Computed values

- hexagonal gallium(II) sulfide: PBE+D3 lowest optical phonon frequency at Γ (imaginary shown as negative) 22.27 1/cm
- cubic TiNb3Li4 in Im-3m: r²SCAN lowest optical phonon frequency at Γ (imaginary shown as negative) 37.52 1/cm
- hexagonal CdSnSe2 in P-6m2: MACE-MPA-0 (machine-learned potential) lowest optical phonon frequency at Γ (imaginary shown as negative) 18.69 1/cm
- 1T-tantalum diselenide, (0001) biaxial strain, ε = -1.5%: PBE+D3(BJ) lowest optical phonon frequency at Γ (imaginary shown as negative) 157.4 1/cm
- WMoO6 in Amm2, -1% biaxial strain in the (001) plane: CHGNet 0.3.0 (machine-learned potential) lowest optical phonon frequency at Γ (imaginary shown as negative) 35.80 1/cm
- CdGePAs in R3m: PET-OMAD-S (machine-learned potential) lowest optical phonon frequency at Γ (imaginary shown as negative) 45.08 1/cm
- Fe3PtPd4Ni4 in Pmm2: EAM (force field) lowest optical phonon frequency at Γ (imaginary shown as negative) 75.23 1/cm
- cubic titania in Fd-3m: GGA-PBEsol (remark: doubtful) lowest optical phonon frequency at Γ (imaginary shown as negative) 17.42 1/cm
- rhombohedral bismuth trisulfide in R-3m, (0001) biaxial strain, ε = +1.5%: PET-MAD-S 1.6+D3(BJ) (machine-learned potential) lowest optical phonon frequency at Γ (imaginary shown as negative) 39.24 1/cm
- wurtzite ZnTe in P63mc: GGA-PBEsol lowest optical phonon frequency at Γ (imaginary shown as negative) 44.15 1/cm
- ferroelectric LN in R3c, uniaxial strain ε = +2.4% along [11-20]: SevenNet-0 (machine-learned potential) lowest optical phonon frequency at Γ (imaginary shown as negative) 132.3 1/cm
- zinc-blende ZnS in F-43m, -1.2% biaxial strain in the (001) plane: Stillinger-Weber (force field) lowest optical phonon frequency at Γ (imaginary shown as negative) 475.0 1/cm
- 2H-WSe2 in P63/mmc, +1% biaxial strain in the (0001) plane: PBE+D3(BJ) lowest optical phonon frequency at Γ (imaginary shown as negative) 25.39 1/cm, mean high-frequency relative permittivity 13.16
- hexagonal caesium selenide in P6_3/mmc, under 0.5 GPa: PET-OMAD-S (machine-learned potential) lowest optical phonon frequency at Γ (imaginary shown as negative) 36.26 1/cm
- Zr3Ta3Ga4 in Amm2: PET-OMat-S (machine-learned potential) lowest optical phonon frequency at Γ (imaginary shown as negative) 88.50 1/cm
- trigonal Hg2SSe in P3m1, (0001) biaxial strain, ε = -1.2%: DFT-LDA lowest optical phonon frequency at Γ (imaginary shown as negative) 10.47 1/cm